Computed values

OFR2 run on Zn4OTe3 in #215 finished: volume = 23 Å³/atom
HSE06 run on Be3Zn2SeTe4 in #160 finished: volume = 24 Å³/atom
PBEsol run on CuIn2 in Fm-3m finished: volume = 20 Å³/atom
PET-OMAD-S (machine-learned potential) run on Cs2BiSbN2 in #8 finished: volume = 37 Å³/atom
PET-OMat-S (machine-learned potential) run on V6Mo3MnCr2 in #65 finished: volume = 13 Å³/atom
r2SCAN run on WAl5 in P6322 finished: volume = 15 Å³/atom
r2SCAN run on CdHg4Zn3Te8 in #160 finished: volume = 33 Å³/atom
optB86b-vdW run on Cs2PdH4 in P42/mnm finished: volume = 23 Å³/atom